At the r²SCAN with the RPA's correction level, neutral V<sub>O</sub> in zircon-type ZrSiO<sub>4</sub> shows a vacancy formation energy for the most electronegative species with RPA correction of 6.16 eV.
According to r²SCAN with the RPA's correction, a neutral W vacancy in W7Mo (Im-3m) has a vacancy formation energy for the most electronegative species with RPA correction of 3.93 eV.
According to r²SCAN with the RPA's correction, neutral V<sub>Cu</sub> in CaCu<sub>2</sub>Al<sub>3</sub> (P6/mmm, #191) has a vacancy formation energy for the most electronegative species with RPA correction of 0.75 eV.
At the r²SCAN with the RPA's correction level, neutral V<sub>O</sub> in cubic perovskite BaSnO<sub>3</sub> shows a vacancy formation energy for the most electronegative species with RPA correction of 4.73 eV.